First-principles data

We ran PBEsol on FeCo8 [I4/mmm] (+2% uniaxial strain along [110]) and found that its theoretical energy gap is 0.00 eV.
We ran HSE06+D3 on TiP2O6F2 [P-3] (at 1.5 GPa) and found that its theoretical energy gap is 4.46 eV.
When InAlSe<sub>2</sub> [Cm, no. 8] is calculated with HSE06, the theoretical energy gap is 1.28 eV.
We ran r²SCAN+rVV10 on CaPd<sub>4</sub>O<sub>8</sub> [R-3m, no. 166] ((0001) plane strained biaxially by +3%, remaining dimensions unchanged) and found that its theoretical energy gap is 0.00 eV.
When CrGeAl<sub>2</sub> [I4/mmm, no. 139] (+5.4% shear deformation between [100] and [001]) is calculated with PBEsol+DMFT, the theoretical energy gap is 0.00 eV.
When Ta<sub>2</sub>Se<sub>3</sub> [P2<sub>1</sub>/m, no. 11] (-1.5% (100) biaxial strain) is calculated with MS-PBEl, the theoretical energy gap is 0.00 eV.
We ran HSE06 on Ti2RhNiAg2Al2 [Fmm2] and found that its theoretical energy gap is 0.00 eV.
When InGaTi<sub>5</sub>Sb<sub>7</sub> [R3m, no. 160] is calculated with TASK, the theoretical energy gap is 0.00 eV.
When C<sub>22</sub>H<sub>14</sub>N<sub>2</sub> [P2<sub>1</sub>/c, no. 14] (under an applied pressure of 4 GPa) is calculated with optB86b-vdW, the theoretical energy gap is 1.96 eV.
When Bi3SbSeTe5 [Pm] (+1% biaxial strain in the (001) plane) is calculated with HSEsol, the theoretical energy gap is 0.44 eV.
When silicon(II) sulfide [Imma, no. 74] is calculated with LC-ωPBE, the theoretical energy gap is 5.56 eV.
We ran r2SCAN on NbW2Mo8 [C2/m] (-0.8% biaxial strain in the (010) plane) and found that its theoretical energy gap is 0.00 eV.